Task: estimate the RPBE//rev-vdW-DF2 result for the reaction Ni(dmap)2* → Ni(CH3N(CH3)CH2C(CH3)O)(dmap)* + H* on Ni/Si-terminated NiSi(111) precovered with 3.9 CH3 per nm² (1.54 nm² cell, dmap: 1-dimethylamino-2-propoxide) (remark: the barrier may be far too high, as the path may not begin at the reactant's lowest pose; the layer rearranges into a higher form than its reference, and a lower one may exist).
Answer: saddle-point energy with respect to the gaseous reactant 3.11 eV

Q: What does r2SCAN+rVV10//rev-vdW-DF2 give for the reaction Al(CH3)3* → Al(CH3)2* + CH3* on Al-terminated θ-CuAl2(001) precovered with 3.8 (Cp) per nm² (1.83 nm² cell) (remark: the same calculation in rev-vdW-DF2 missed its lab check on clean surfaces' barriers; the barrier may be far too high, as the path may not begin at the reactant's lowest pose; the surface itself rearranges; the layer rearranges into a higher form than its reference, and a lower one may exist; the search may have missed a lower arrangement of the layer)?
A: The saddle-point energy with respect to the gaseous reactant is 0.62 eV.

Q: What does rev-vdW-DF2 give for the reaction AlH(CH3)2* → AlH(CH3)* + CH3* on Al-terminated Al3Ta(110) precovered with 7.2 Br per nm² (1.4 nm² cell) (remark: this method missed its lab check on clean surfaces' barriers; the layer has a lower arrangement that the search missed; the surface itself rearranges; counts from the reactant's rearranged layer; the top may be too high, as its layer is in a higher form than the reactant's; may include a further rebuilding of the surface; any barrier to entering the layer is left out)?
A: The saddle-point energy with respect to the gaseous reactant is -0.49 eV.

Task: estimate the optB88-vdW//rev-vdW-DF2 result for the reaction H2* → 2 H* on Ru/Si-terminated CsCl-type RuSi(110) precovered with 8.2 Cl per nm² (lateral cell area: 0.97 nm²) (remark: the same calculation in rev-vdW-DF2 missed its lab check on clean surfaces' barriers; the layer has a lower arrangement that the search missed; the surface itself rearranges; the search may have missed a lower arrangement of the layer).
Answer: saddle-point energy with respect to the gaseous reactant 0.64 eV and change in apparent activation energy relative to the clean surface, both measured from the gas phase 0.78 eV

Task: estimate the optB88-vdW//rev-vdW-DF2 result for the decomposition of *IrCl(CO)3 to *IrCl(CO)2 and *CO on C2H5-modified Ir(111) (C2H5 coverage 3.9 nm⁻²) (lateral cell area: 1.03 nm²) (remark: the same calculation in rev-vdW-DF2 missed its lab check on clean surfaces' barriers; the layer rearranges into a higher form than its reference, and a lower one may exist).
Answer: saddle-point energy with respect to the gaseous reactant -2.16 eV and change in apparent activation energy relative to the clean surface, both measured from the gas phase 1.05 eV

Task: estimate the optB88-vdW//rev-vdW-DF2 result for the reaction Ru(dmbd)(CO)3* → Ru(dmbd)(CO)2* + CO* on Al-terminated RuAl(100) precovered with 22.3 Ru per nm² (1.61 nm² cell, dmbd: 2,3-dimethylbutadiene) (remark: the same calculation in rev-vdW-DF2 missed its lab check on clean surfaces' barriers; the search may have missed a lower arrangement of the layer).
Answer: saddle-point energy with respect to the gaseous reactant -5.09 eV

Task: estimate the RPBE//rev-vdW-DF2 result for dissociation of adsorbed Si3H8 into adsorbed SiH3SiH2 and SiH3 on the Si-terminated (112) surface of tetragonal WSi2 carrying 4.8 CH3 per nm² (lateral cell area: 1.24 nm²) (remark: the barrier may be too high, as the path starts above the reactants' lowest state; the layer rearranges into a higher form than its reference, and a lower one may exist; DFT didn't follow the whole path).
Answer: saddle-point energy with respect to the gaseous reactant 2.91 eV and change in apparent activation energy relative to the clean surface, both measured from the gas phase 1.90 eV

Q: What does optB88-vdW//rev-vdW-DF2 give for the reaction Ti(N(CH3)2)3(Cp)* → Ti(N(CH3)2)3* + (Cp)* on Si-terminated C54-TiSi2(111) precovered with 17.6 Ti per nm² (lateral cell area: 1.82 nm²) (remark: the same calculation in rev-vdW-DF2 missed its lab check on clean surfaces' barriers; the program warned about an electronic state)?
A: The saddle-point energy with respect to the gaseous reactant is -3.54 eV.

Task: estimate the r2SCAN+rVV10//rev-vdW-DF2 result for the reaction PtCl2(CO)2* → PtCl2(CO)* + CO* on Si-terminated PtSi(011) (axes b < a < c) precovered with 5.7 I per nm² (lateral cell area: 1.58 nm²) (remark: the same calculation in rev-vdW-DF2 missed its lab check on clean surfaces' barriers; the surface itself rearranges; the layer rearranges into a higher form than its reference, and a lower one may exist; getting through the layer probably has a higher barrier; only an estimate, as no saddle converged).
Answer: saddle-point energy with respect to the gaseous reactant 0.82 eV

Q: What does r2SCAN+rVV10//rev-vdW-DF2 give for the reaction HCOOH* → HCO* + OH* on Mo(321) precovered with 3.0 (CH3)3CN per nm² (1.67 nm² cell) (remark: the same calculation in rev-vdW-DF2 missed its lab check on clean surfaces' barriers; the layer has a lower arrangement that the search missed; counts from the reactant's rearranged layer; the top may be too high, as its layer is in a higher form than the reactant's; the search may have missed a lower arrangement of the layer; any barrier to entering the layer is left out)?
A: The saddle-point energy with respect to the gaseous reactant is -1.28 eV.

Q: What does RPBE//rev-vdW-DF2 give for H2* → 2 H* on O-precovered Rh(211) (7.5 O/nm²) (lateral cell area: 1.07 nm²) (remark: any barrier to entering the layer is left out)?
A: The saddle-point energy with respect to the gaseous reactant is -0.03 eV.

Task: estimate the rev-vdW-DF2 result for the reaction HF* → F* + H* on Si-terminated MnP-type RhSi(011) (axes b < a < c) precovered with 17.7 F per nm² (lateral cell area: 1.58 nm²) (remark: this method missed its lab check on clean surfaces' barriers; the layer has a lower arrangement that the search missed; the surface itself rearranges; the layer rearranges into a lower form than its reference; may include a further rebuilding of the surface; only an estimate, as no saddle converged; a reactant or product has no intact minimum).
Answer: saddle-point energy with respect to the gaseous reactant 0.90 eV

Task: estimate the RPBE//rev-vdW-DF2 result for the reaction Ru(CH2CHCHCH2)(PhEt)* → Ru(CH2CHCCH2)(PhEt)* + H* on Ru(10-15) precovered with 5.9 NH per nm² (1.69 nm² cell, PhEt: ethylbenzene) (remark: the layer rearranges into a higher form than its reference, and a lower one may exist; the search may have missed a lower arrangement of the layer).
Answer: saddle-point energy with respect to the gaseous reactant 1.96 eV

Q: What does r2SCAN+rVV10//rev-vdW-DF2 give for SiH3N(CH3)2(a) → N(CH3)2(a) + SiH3(a) on Si-terminated TaSi2(10-12) with 7.9 adsorbed CH3O per nm² (lateral cell area: 1.53 nm²) (remark: the same calculation in rev-vdW-DF2 missed its lab check on clean surfaces' barriers; the layer has a lower arrangement that the search missed; the surface itself rearranges; counts from the reactant's rearranged layer; the top may be too high, as its layer is in a higher form than the reactant's; the search may have missed a lower arrangement of the layer; may include a further rebuilding of the surface; only an estimate, as no saddle converged)?
A: The saddle-point energy with respect to the gaseous reactant is 0.73 eV.

Task: estimate the optB88-vdW//rev-vdW-DF2 result for the reaction Al(CH3)2(Cp)* → Al(CH3)2* + (Cp)* on Al-terminated Ni2Al3(10-11) (remark: the same calculation in rev-vdW-DF2 missed its lab check).
Answer: saddle-point energy with respect to the gaseous reactant -1.84 eV

Q: What does RPBE//rev-vdW-DF2 give for the reaction SiCl4* → SiCl3* + Cl* on Ni-terminated δ-Ni2Si(100) (axes b < a < c) precovered with 5.7 Cl per nm² (lateral cell area: 1.05 nm²) (remark: any barrier to entering the layer is left out; DFT didn't follow the whole path)?
A: The saddle-point energy with respect to the gaseous reactant is 1.57 eV.

Q: What does rev-vdW-DF2 give for the reaction MoF5* → MoF4* + F* on Si-terminated Mo3Si(110) precovered with 14.8 F per nm² (1.35 nm² cell) (remark: this method missed its lab check on clean surfaces' barriers; the layer has a lower arrangement that the search missed; the surface itself rearranges; the layer rearranges into a higher form than its reference, and a lower one may exist; may include a further rebuilding of the surface; only an estimate, as no saddle converged)?
A: The saddle-point energy with respect to the gaseous reactant is 0.89 eV.

Q: What does r2SCAN+rVV10//rev-vdW-DF2 give for the reaction Al(CH3)3* → Al(CH3)2* + CH3* on Al/Sc-terminated Al3Sc(111) precovered with 2.5 (MeCp) per nm² (lateral cell area: 2.03 nm²) (remark: the same calculation in rev-vdW-DF2 missed its lab check on clean surfaces' barriers; the surface itself rearranges; the layer rearranges into a higher form than its reference, and a lower one may exist; may include a further rebuilding of the surface; any barrier to entering the layer is left out)?
A: The saddle-point energy with respect to the gaseous reactant is -0.30 eV.

Q: What does rev-vdW-DF2 give for the reaction NbI5* → NbI4* + I* on Si-terminated NbSi2(10-12) precovered with 6.5 CH3 per nm² (1.53 nm² cell) (remark: this method missed its lab check on clean surfaces' barriers; the barrier may be far too high, as the path may not begin at the reactant's lowest pose; the surface itself rearranges; the layer rearranges into a higher form than its reference, and a lower one may exist; may include a further rebuilding of the surface)?
A: The saddle-point energy with respect to the gaseous reactant is 0.81 eV.

Q: What does optB88-vdW//rev-vdW-DF2 give for the decomposition of SiH3CH3* to CH3* + SiH3* on the (100) face of CoSi terminated by both cobalt and silicon and carrying 20.5 Co adatoms per square nanometer (lateral cell area: 1.17 nm²) (remark: the same calculation in rev-vdW-DF2 missed its lab check on clean surfaces' barriers; the path may rise further; only an estimate, as no saddle converged; further bonds break past the saddle)?
A: The saddle-point energy with respect to the gaseous reactant is -1.42 eV.

Q: What does r2SCAN+rVV10//rev-vdW-DF2 give for the dissociation of Ni(CH2CHCH2)2* into Ni(CH2CHCH2)* and CH2CHCH2* on the Si-terminated NiSi2(111) slab precovered by CH2CHCH2 at 5.2 per nm² (lateral cell area: 1.15 nm²) (remark: the same calculation in rev-vdW-DF2 missed its lab check on clean surfaces' barriers; the layer has a lower arrangement that the search missed; the layer rearranges into a higher form than its reference, and a lower one may exist; the search may have missed a lower arrangement of the layer; any barrier to entering the layer is left out)?
A: The saddle-point energy with respect to the gaseous reactant is -0.02 eV.

Task: estimate the rev-vdW-DF2 result for SiCl2I2_ad → SiClI2_ad + Cl_ad on the (010) facet of ScSi terminated by both Sc and Si (axis lengths c < a < b) (remark: this method missed its lab check; a lower path, on which other bonds change too, may exist; it probably has a faster way to split; only an estimate, as no saddle converged; a reactant or product has no intact minimum).
Answer: saddle-point energy with respect to the gaseous reactant -0.71 eV

Task: estimate the r2SCAN+rVV10//rev-vdW-DF2 result for the reaction HCl* → Cl* + H* on Si-terminated CoSi2(111) precovered with 9.9 Cl per nm² (1.12 nm² cell) (remark: the same calculation in rev-vdW-DF2 missed its lab check on clean surfaces' barriers; the layer has a lower arrangement that the search missed; the surface itself rearranges; counts from the reactant's rearranged layer; may include a further rebuilding of the surface).
Answer: saddle-point energy with respect to the gaseous reactant 0.92 eV and change in apparent activation energy relative to the clean surface, both measured from the gas phase 0.93 eV

Task: estimate the optB88-vdW//rev-vdW-DF2 result for the reaction Al(CH3)3* → Al(CH3)2* + CH3* on Co(0001) (remark: the same calculation in rev-vdW-DF2 missed its lab check; it probably has a faster way to split; an earlier saddle may be higher; a reactant or product has no intact minimum; further bonds break past the saddle).
Answer: saddle-point energy with respect to the gaseous reactant -1.22 eV

Q: What does RPBE//rev-vdW-DF2 give for the reaction Ti(N(CH3)2)2Cl2* → Ti(CH3NCH2)(N(CH3)2)Cl2* + H* on Al-terminated γ-TiAl(110) precovered with 17.5 Al per nm² (1.37 nm² cell) (remark: the barrier may be too high, as the path starts above the reactants' lowest state; the barrier may be too low, as DFT didn't follow the whole path)?
A: The saddle-point energy with respect to the gaseous reactant is 1.29 eV and the change in apparent activation energy relative to the clean surface, both measured from the gas phase is 0.24 eV.

Task: estimate the RPBE//rev-vdW-DF2 result for TiCl4* → TiCl3* + Cl* on H-precovered, Al-terminated Al3Ti(110) (17.1 H/nm²) (lateral cell area: 1.4 nm²) (remark: the search may have missed a lower arrangement of the layer).
Answer: saddle-point energy with respect to the gaseous reactant 0.12 eV

Q: What does optB88-vdW//rev-vdW-DF2 give for Ni(iPr-amd)2* → Ni(CH3CH(CH3)NC(CH3)NC(CH3)CH3)(iPr-amd)* + H* on Al/Ni-terminated NiAl(110) at a CH3CH(CH2)CH3 precoverage of 1.8 nm⁻² (1.64 nm² cell, iPr-amd: N,N'-diisopropylacetamidinate) (remark: the same calculation in rev-vdW-DF2 missed its lab check on clean surfaces' barriers; any barrier to entering the layer is left out)?
A: The saddle-point energy with respect to the gaseous reactant is -1.02 eV.